{"compound": "amorphous Si3N4 film surface with NH2 and NH site densities of 4.3 and 4.3 nm⁻², respectively", "system": "reaction N-H* + Hf(NMe2)4 → N-Hf(NMe2)3* + HNMe2 (Hf(NMe2)4 = tetrakis(dimethylamido)hafnium), 1.16 nm² supercell", "method": "r2SCAN+rVV10", "remark": "includes a surface proton's move; its edge-sharing tetrahedra may be unusually reactive; one patch of a glass that a learned potential made; the slab has a lower form", "length of the new Hf-N bond in the product [Å]": 2.28}
{"compound": "gas-phase dissociation BH3(py) → BH3 + pyridine", "system": "py: pyridine", "method": "r2SCAN-D4//ωB97X-D3(BJ)", "remark": "not checked against measurements", "bond dissociation energy at 0 K [eV]": 1.49}
{"compound": "clean (0001) face of Al2O3 in the alpha phase", "system": "F atom (in F4Mo; bonded to Mo, and to Al of the surface) of reacted MoF6 (split into F4Mo (on Al and O) and 2 × F (on Al)), surface coverage 0.73 nm⁻²", "method": "HSE06 ΔSCF on r2SCAN+rVV10 geometries", "remark": "its lab check passed, but had no case like this; other products may be lower", "core-level F 1s binding energy (from the vacuum level of the adsorbate-free surface, calibrated to one measured line) [eV]": 691.08}
{"compound": "loss of one H atom from adsorbed CH3OH to the Ir(111) surface, leaving CH3O* and H*, at a fluorine precoverage of 13.6 atoms per nm²", "system": "surface cell area 1.03 nm²", "method": "rev-vdW-DF2", "remark": "not checked against measurements", "reaction energy (each species adsorbed separately) [eV]": 1.13}
{"compound": "gas-phase reaction PH2(OtBu) → PH2 + OtBu", "method": "a collision-limit estimate on ωB97M(2)//PBE0-D3(BJ)", "remark": "not checked against measurements", "log10 of an upper bound on the high-pressure rate constant in s⁻¹ (200 °C)": -18.0, "log10 of an upper bound on the high-pressure rate constant in s⁻¹ (300 °C)": -11.6, "log10 of an upper bound on the high-pressure rate constant in s⁻¹ (400 °C)": -7.0}
{"compound": "a free-standing (001) film of 6 cation layers cut from tetragonal (P42/nmc) Hf0.5Zr0.5O2", "system": "indexed on a 3.6 × 3.6 × 5.2 Å cell, Hf and Zr in alternate planes, with 2 × (O replaced by NH) on each face per 26 Å² cell", "method": "HSE06 on r2SCAN+rVV10 geometries", "remark": "this method missed its lab check; it may have no barrier to the lower form; sensitive to the arrangement of H; only metastable; the k-mesh can miss a band edge", "ionisation energy (from the bulk band edge, mean of both faces) [eV]": 7.10}
{"compound": "Al5W", "space_group": "P6322", "system": "aluminum–tungsten divacancy", "method": "DFT (PBEsol)", "remark": "the same calculation in r2SCAN missed its lab check on diffusion in compounds; a lower path may exist", "migration barrier (in the basal plane) [eV]": 3.65, "activation energy of diffusion, formation plus migration (in the basal plane, stoichiometric crystal at 300 °C) [eV]": 6.86, "migration barrier counted from the lowest metastable state on its path (in the basal plane) [eV]": 3.33}
{"compound": "SiHN(CH3)2* → SiN(CH3)2* + H* on the Si-terminated TaSi2(10-12) surface", "method": "RPBE//rev-vdW-DF2", "remark": "the top lies below the separated reactants or products", "activation barrier from the adsorbed reactant [eV]": -0.01}
{"compound": "tetragonal P42/nmc Hf0.5Zr0.5O2 with C substituting 6.25% of the cations", "system": "unstressed, disorder represented by a single Hf15Zr15C2O64 quasirandom cell", "method": "hybrid DFT (HSE06)", "remark": "not checked against measurements; the tetragonal cell is distorted, and is tetragonal only on average", "calculated band gap (counting any defect levels) [eV]": 5.69}
{"compound": "c-BN", "system": "As in an interstitial position (As_i)", "method": "hybrid DFT (HSE06)", "remark": "a lower state may be missing; not converged with the cell's size; the host's gap may be too narrow; the guest may have taken a host atom's site; this method missed its lab check", "transition level above valence band (+3/+1) [eV]": 1.45, "transition level below conduction band (+3/+1) [eV]": 4.34, "transition level above valence band (+1/0) [eV]": 2.77, "transition level below conduction band (+1/0) [eV]": 3.02, "transition level above valence band (0/-1) [eV]": 3.10, "transition level below conduction band (0/-1) [eV]": 2.69}
{"compound": "4H-SiC", "space_group": "P63mc", "system": "Cu on Si's site, 4H polytype, charge -1, spin 1, on the hexagonal site of Si, about C3v symmetry, nucleus: Si with 4 C at 1.84 to 1.90 Å, 3.14 Å from the atom with the most spin, mean of 3 alike", "method": "PBEsol on HSE06 geometries", "remark": "not fully relaxed; the isotropic part lacks core polarization", "isotropic ²⁹Si hyperfine coupling a [MHz]": 6.62, "axial ²⁹Si hyperfine coupling b (A∥ = a + 2b) [MHz]": 0.15}
{"compound": "gas-phase reaction AlMe(OMe)2 → AlMe(OMe) + OMe", "method": "PBE0-D3(BJ)", "remark": "not checked against measurements", "bond dissociation enthalpy at 298 K [kJ/mol]": 448.5, "reaction entropy at 298 K and 1 bar [J/(mol K)]": 163}
{"compound": "L12 Al3Sc", "system": "Mg substituting for Al (MgAl)", "method": "DFT (r2SCAN)", "remark": "not checked against measurements", "relaxation volume [Å³]": 6.0, "slope of the formation energy with tensile biaxial strain in the (001) plane (minimum over orientations) [meV/%]": -58, "slope of the formation energy with tensile biaxial strain in the (001) plane (maximum over orientations) [meV/%]": -55, "slope of the formation energy with tensile strain under uniaxial stress along [100] (minimum over orientations) [meV/%]": -24, "slope of the formation energy with tensile strain under uniaxial stress along [100] (maximum over orientations) [meV/%]": -21}
{"compound": "the reaction CH3CHCH2* → CH2CHCH2* + H* on Si-terminated PtSi(011) (axes b < a < c)", "method": "harmonic transition-state theory on r2SCAN+rVV10//rev-vdW-DF2", "remark": "the same calculation in rev-vdW-DF2 missed its lab check on barriers; no saddle, as the path falls straight to the products", "log10 of the forward rate constant in s⁻¹ (200 °C)": 1.0, "log10 of the forward rate constant in s⁻¹ (300 °C)": 3.1, "log10 of the forward rate constant in s⁻¹ (400 °C)": 4.6, "log10 of the backward rate constant in s⁻¹ (300 °C, per site at unit coverages)": 1.0, "log10 of the reaction probability per collision from the gas (300 °C)": 0.0}
{"compound": "a-InGaZnO (In:Ga:Zn = 1:2:1)", "system": "metal with a share of the trapped electrons at interstitial H (charge -1; with two electrons trapped on metals)", "method": "DFT (r2SCAN)", "remark": "such values missed their lab check; a learned potential made the glass; some sites may ionize in a larger cell; most sites include a lasting rearrangement of the glass; most sites are probably less stable than at charge +1", "size of the quadrupole coupling C_Q of ⁷¹Ga (mean over 8 sites where that is Ga) [MHz]": 16.5, "size of the quadrupole coupling C_Q of ⁷¹Ga (lowest of 8 sites where that is Ga) [MHz]": 8.0, "size of the quadrupole coupling C_Q of ⁷¹Ga (highest of 8 sites where that is Ga) [MHz]": 26.0, "scatter (1σ) of the size of the quadrupole coupling C_Q of ⁷¹Ga (over 8 sites where that is Ga) [MHz]": 6.6}
{"compound": "polar orthorhombic (Pca21) ZrO2 with Ca on 3.12% of the cation sites and compensating vacancies on 1.56% of the O sites", "system": "one Zr31CaO63 quasi-random supercell as a single-domain (001) film, equibiaxial strain of +2%, Voigt axes set with 1 on the long axis and 3 on the polarization vector counted from the fluorite structure", "method": "DFT (LDA)", "remark": "not checked against measurements", "elastic constant C11 [GPa]": 305, "elastic constant C22 [GPa]": 358, "elastic constant C33 [GPa]": 335, "elastic constant C23 [GPa]": 113, "elastic constant C13 [GPa]": 99, "elastic constant C12 [GPa]": 106}
{"compound": "diamond-cubic Ge", "space_group": "Fd-3m", "system": "Pt on Ge's site, at the measured lattice, charge -2, atom: Ge with 1 Pt at 2.37 Å and 3 Ge at 2.42 to 2.46 Å, 2.4 Å from the defect", "method": "r2SCAN ΔSCF", "remark": "such values missed their lab check; one k-point can split like atoms by about 0.3 eV", "core-level Ge 2p binding-energy shift (relative to the perfect crystal) [eV]": -0.96, "initial-state part of the Ge 2p shift (relative to the perfect crystal) [eV]": -0.94, "final-state (screening) part of the Ge 2p shift (relative to the perfect crystal) [eV]": -0.02}
{"compound": "AlH(CH3)2 adsorbed on Al-terminated θ-CuAl2(001) precovered with 2.2 acac per nm²", "system": "1.83 nm² cell, acac: acetylacetonate", "method": "RPBE//rev-vdW-DF2", "remark": "the same calculation in rev-vdW-DF2 missed its lab check on clean surfaces; the surface itself rearranges; the layer rearranges into a lower form than its reference", "adsorption energy (negative if bound) [eV]": -0.37}
{"compound": "a-InGaZnO (In:Ga:Zn = 3:1:2)", "system": "Ga atom (bonded to 4 O; 3.50 Å from the defect) at an O vacancy holding one H (charge +1; as H on metal; the missing O was bonded to 2 In and 1 Ga; nearest metals Ga at 1.8 Å, In at 2.2 Å, In at 2.4 Å, Ga at 3.4 Å and Zn at 3.5 Å)", "method": "HSE06 on r2SCAN geometries", "remark": "such values missed their lab check; a learned potential made the glass; the sign means little, as η is near 1", "quadrupole coupling C_Q of ⁷¹Ga [MHz]": -11.9}
{"compound": "HfO2", "space_group": "P42/nmc", "system": "Fe in an interstitial position (Fe_i)", "method": "DFT (r2SCAN)", "remark": "a lower state may be missing", "unpaired electrons (charge +6)": 2, "unpaired electrons (charge +4)": 2, "unpaired electrons (charge +3)": 1, "unpaired electrons (charge +2)": 0.0, "unpaired electrons (charge +1)": 3, "unpaired electrons (charge 0)": 2}
{"compound": "α-Ga2O3", "system": "Ti substituting for Ga (TiGa)", "method": "hybrid DFT (HSE06)", "remark": "less sure for a partly filled d or f shell; the host's gap may be too narrow; this method missed its lab check", "transition level above valence band (+1/0) [eV]": 3.94, "transition level below conduction band (+1/0) [eV]": 0.70}
{"compound": "freestanding (100)-oriented rutile TiO2 (P42/mnm) film 6 cation layers thick", "system": "2×2 slab, coverage of 1 H2O per 54 Å² on each face", "method": "PBEsol on r2SCAN+rVV10 geometries", "remark": "not checked against measurements; these methods wrongly put other TiO2 phases below rutile", "energy relative to the bulk rutile (P42/mnm) phase and free H2O at 0 K [meV per cation]": 133.9}
{"compound": "Ti-doped zinc-blende Al0.67Sc0.33N (6.25% of cation sites) with 2.08% compensating cation vacancies", "system": "unstressed, disorder represented by a single Al28Sc16Ti3N48 quasirandom cell", "method": "DFT (PBEsol)", "remark": "not checked against measurements", "lattice constant a [Å]": 4.553}
{"compound": "an O vacancy near the interface of amorphous HfO2 on amorphous In3GaZn2O8", "system": "0.7 Å into the amorphous In3GaZn2O8 from interface 2, at a site bonded to 1 Hf + 3 In", "method": "HISS", "remark": "one site in one model; one charge is only metastable; the glass itself may hold the carrier; not converged with the cell's size; a lower structure may be missing; the same calculation in HSE06 missed its lab check", "transition level above valence band of amorphous In3GaZn2O8 (+2/+1) [eV]": 3.59}
{"compound": "AlCl3 on the silanol-free α-quartz SiO2(0001) surface terminated by Si–O–Si bridges", "system": "adsorbed as the whole molecule, 0.70 per square nanometre", "method": "r2SCAN+rVV10", "deformation energy of the surface [eV]": 0.26, "deformation energy of the adsorbate [eV]": 0.34, "interaction energy of the deformed adsorbate and surface [eV]": -1.35, "nonlocal dispersion term of the adsorption energy [eV]": -0.32, "zero-point energy change on adsorption [eV]": 0.03, "highest harmonic wavenumber of the adsorbate [cm-1]": 578}
{"compound": "hcp Ru(11-20) dosed at random with N to 7.5 atoms/nm² and then annealed", "system": "ensemble average over 2 supercells, each 80 Å² in surface area", "method": "DFT (r2SCAN)", "remark": "not checked against measurements", "fraction of reflected electrons that keep their in-plane wavevector": 0.45, "fraction of electrons reflected into another band": 0.58}
{"compound": "Si-O bond breaking by HF2⁻(aq) in SiO2 modeled as a Si(OH)3-OSi(OH)3 cluster", "system": "plus 3 explicit H2O, etchant conc. 1 M, proceeding associatively on a path other than the lowest found", "method": "ωB97M-V/C-PCM//B3LYP-D4", "remark": "this method missed its lab check", "Gibbs energy barrier at 25 °C (largest rise from the reactants or any minimum reached first) [kJ/mol]": 49.4}
{"compound": "the gas-phase dissociative electron attachment e⁻ + W(O)Me → WMe⁻ + O", "method": "ωB97M-V//ωB97X-D3(BJ)", "remark": "not checked against measurements", "thermochemical threshold energy at 0 K [eV]": 6.35}
{"compound": "La:ZrO2 (polar Pca2_1, 12.5% cation substitution, adjacent cation planes ⊥ a filled in sequence, compensating vacancies on 3.12% of O sites)", "system": "zero stress, Zr28La4O62 supercell, homogeneous switching via Pbcm with O atoms crossing the cation planes", "method": "DFT (PBEsol)", "remark": "the same calculation in r2SCAN+rVV10 missed its lab check; a more distorted form of the stress-free polar phase is lower; includes an atom's hop to another site; real films switch at far lower fields", "intrinsic coercive field from the path's steepest slope (forward) [MV/cm]": 17.8, "intrinsic coercive field from the path's steepest slope (backward) [MV/cm]": 13.7}
{"compound": "TaN", "space_group": "P-6m2", "system": "suspended 0.61 nm diameter [2-1-10]-oriented nanowire, 8-atom Ta4N4 repeat unit, axial transport at 300 K", "method": "RPBE on rescaled r2SCAN geometries", "remark": "not checked against measurements", "ballistic conductance [G₀]": 3.00, "ballistic conductance per cross-sectional area [×10¹⁵ S/m²]": 0.777, "ratio to the bulk's ballistic conductance per area": 18.8, "ratio to the bulk's conductivity (at the same constant relaxation time)": 20.3, "share of the ballistic conductance in the better-conducting spin channel [%]": 50}
{"compound": "surface reaction CH2CO_ads → CH2_ads + CO_ads over Mo(111)", "method": "r2SCAN+rVV10//rev-vdW-DF2", "remark": "the same calculation in rev-vdW-DF2 missed its lab check", "activation barrier from the adsorbed reactant [eV]": 0.51, "energy of the transition state relative to the gas-phase reactant [eV]": -2.40}
{"compound": "LiPdH", "space_group": "P4/mmm", "system": "r2SCAN structure", "method": "HSE06 + Boltzmann transport with a constant mean free path", "remark": "not checked against measurements", "transverse orbital magnetoresistance Δρ/ρ (averaged over three axes, with field times mean free path at 100 T nm) [%]": 0.19, "transverse orbital magnetoresistance Δρ/ρ (averaged over three axes, with field times mean free path at 1000 T nm) [%]": 9.2, "longitudinal orbital magnetoresistance Δρ/ρ (averaged over three axes, with field times mean free path at 100 T nm) [%]": 0.018, "longitudinal orbital magnetoresistance Δρ/ρ (averaged over three axes, with field times mean free path at 1000 T nm) [%]": 0.83}